[PBEsol + defect scattering theory] orthorhombic PdSi (Pnma, No. 62) (remark: not checked against measurements; this defect holds the excess only below a site fraction of about 6e-03 at 400 °C): residual resistivity per at.% of excess Pd (dilute limit, with Si vacancy as the compensating defect) = 30.8 μΩ cm, residual resistivity per at.% of excess Si (dilute limit, with Pd vacancy as the compensating defect) = 35.8 μΩ cm